First-principles data

RhPd3Ge4 (Pm), neutral Pd interstitial, 32-atom cell, from the pure elements | r2SCAN+SOC (remark: doubtful: it includes the strain energy of another functional's geometry) | E_form: 1.0 eV
Pt9InSn2 (P4/mmm), neutral Pt-on-Sn antisite, 24-atom cell, from the pure elements | rev-vdW-DF2 (remark: doubtful: it includes the strain energy of another functional's geometry) | E_form: 1.4 eV
CeCo12B6 (cerium cobalt boride) (R-3m), neutral boron antisite on the cobalt site (3-fold site), 38-atom cell, from the pure elements | PET-OMat-S (machine-learned potential) | E_form: 1.1 eV
In3Ga4Sb7 (indium gallium antimonide) (P1), neutral gallium vacancy (site 1 of 4), 28-atom cell, from the pure elements | r2SCAN meta-GGA | E_form: 2.4 eV
ordered Hf3.5Ti0.5C3N (Cm), neutral carbon antisite on the nitrogen site (site 2 of 2), 32-atom cell, from the pure elements | WC (remark: doubtful: it includes the strain energy of another functional's geometry) | E_form: 2.3 eV
BaSrSi (barium strontium silicide) (Pnma), neutral strontium vacancy, 24-atom cell, from the pure elements | SOGGA11 (remark: doubtful: it includes the strain energy of another functional's geometry) | E_form: 1.8 eV
Pd-Au-Al compound PdAu2Al6 (C2/m), neutral gold vacancy, 45-atom cell, from the pure elements | GAM (remark: doubtful: it includes the strain energy of another functional's geometry) | E_form: 1.9 eV
Ba2WInO6 (barium tungsten indium oxide) (Fm-3m), neutral oxygen vacancy, 30-atom cell, from the pure elements | r2SCAN meta-GGA | E_form: 4.6 eV
Hf-Fe-Pd compound HfFe4Pd (F-43m), neutral hafnium vacancy, 24-atom cell, from the pure elements | DFT (PBEsol) | E_form: 4.9 eV
Th-Pt compound Th3Pt4 (R-3), neutral platinum vacancy (site 3 of 3), 28-atom cell, Th-rich | r2SCAN+D3(BJ) | E_form: 0.4 eV
Co-Al compound CoAl3 (Cmcm), neutral aluminum vacancy (13-fold site), 24-atom cell, Co-rich | r2SCAN+rVV10 (remark: doubtful: a missing or small moment may come from starting with too little spin, or none) | E_form: 1.4 eV
Na2MgZrSe4 (sodium magnesium zirconium selenide) (P2/m), neutral sodium antisite on the zirconium site, 32-atom cell, from the pure elements | BEEF-vdW (remark: doubtful: it includes the strain energy of another functional's geometry) | E_form: 4.3 eV
Y4N2STe2 (C2/m), neutral tellurium vacancy, 27-atom cell, from the pure elements | r2SCAN meta-GGA | E_form: 3.7 eV
ordered Hf2.5Zr0.5C2N (P3m1), neutral carbon antisite on the nitrogen site (site 1 of 2), 48-atom cell, from the pure elements | optB88-vdW (remark: doubtful: it includes the strain energy of another functional's geometry) | E_form: 2.0 eV
Hf3ZrMn2 (P4/mmm), neutral Mn-on-Hf antisite (14-fold site), 24-atom cell, from the pure elements | r2SCAN meta-GGA (remark: doubtful) | E_form: 0.4 eV
Nb-Mo compound Nb2Mo3 (R-3m), neutral molybdenum vacancy (next to 4 Mo and 4 Nb), 35-atom cell, Nb-rich | MACE-MPA-0 (machine-learned potential) | E_form: 3.2 eV
In6N3PAs2 (Cm), neutral indium antisite on the arsenic site (site 2 of 2), 36-atom cell, from the pure elements | r2SCAN+D3(BJ)-ATM | E_form: 2.1 eV
WSn3S5Se3 (Cm), neutral S vacancy (site 3 of 3), 24-atom cell, from the pure elements | PET-OMat-S (machine-learned potential) | E_form: -0.1 eV
La2Rh3Co2B4 (lanthanum rhodium cobalt boride) (Fmmm), neutral lanthanum vacancy, 33-atom cell, from the pure elements | HSE06 hybrid DFT (remark: doubtful: it includes the strain energy of another functional's geometry) | E_form: 2.9 eV
Sc4In3N7 (Imm2), neutral N vacancy (site 1 of 7), 28-atom cell, from the pure elements | DFT (PBEsol) | E_form: 2.0 eV
Ca3Au9Sn2 (C2/m), neutral He interstitial, 28-atom cell, from the pure elements | r2SCAN+SOC (remark: doubtful: it includes the strain energy of another functional's geometry) | E_form: 1.1 eV
Sc-Rh-Zn compound ScRhZn4 (F-43m), neutral zinc antisite on the rhodium site, 24-atom cell, from the pure elements | optB86b-vdW (remark: doubtful: it includes the strain energy of another functional's geometry) | E_form: 2.8 eV
Sr3GeSe4 (Pmn2_1), neutral strontium vacancy (site 1 of 2), 32-atom cell, from the pure elements | r2SCAN meta-GGA | E_form: 5.0 eV
Hf4MoC5 (R-3m), neutral Hf vacancy (site 2 of 2), 30-atom cell, from the pure elements | TM (remark: doubtful: it includes the strain energy of another functional's geometry) | E_form: 9.8 eV
ordered W0.875Mo0.125N (P2), neutral tungsten vacancy (site 4 of 4), 32-atom cell, from the pure elements | r2SCAN+SOC (remark: doubtful: it includes the strain energy of another functional's geometry) | E_form: -2.9 eV
CeNiB4 (cerium nickel boride) (I4/mmm), neutral boron vacancy (4-fold site), 24-atom cell, from the pure elements | mBEEF (remark: doubtful: it includes the strain energy of another functional's geometry) | E_form: 2.8 eV
Fe3RhSb8 (iron rhodium antimonide) (P2/m), neutral iron vacancy (site 1 of 2), 24-atom cell, from the pure elements | OFR2 (remark: doubtful: it includes the strain energy of another functional's geometry) | E_form: 1.1 eV
LaPt3B (lanthanum platinum boride) (Pm), neutral boron antisite on the platinum site (12-fold site), 30-atom cell, from the pure elements | DFT (PBEsol) | E_form: 3.3 eV
CaLaNi4Ge2 (calcium lanthanum nickel germanide) (P-6m2), neutral lanthanum self-interstitial, 32-atom cell, from the pure elements | r2SCAN meta-GGA | E_form: 1.7 eV
RbNa2AcI6 (rubidium sodium actinium iodide) (R3), neutral iodine vacancy (3-fold site), 30-atom cell, from the pure elements | HSE06 hybrid DFT (remark: doubtful: it includes the strain energy of another functional's geometry) | E_form: 3.8 eV
Sc5CN4 (I4/m), neutral scandium vacancy (next to 2 C and 4 N), 30-atom cell, from the pure elements | HSE06 hybrid DFT (remark: doubtful: it includes the strain energy of another functional's geometry) | E_form: 9.8 eV
ZrRhAs (zirconium rhodium arsenide) (F-43m), neutral zirconium vacancy, 24-atom cell, from the pure elements | AM05 (remark: doubtful: it includes the strain energy of another functional's geometry) | E_form: 5.0 eV